Calculated properties

According to r2SCAN, B solute atom at the Σ9 (221) symmetric tilt grain boundary about the [1-10] axis in body-centred cubic Mo (lowest-energy interstitial site, one solute atom per 0.89 nm²) (remark: this method missed its lab check) has an E<sub>seg</sub> vs. interstitial solute in bulk Mo (E<sub>seg</sub> < 0: segregation favored) of -2.95 eV.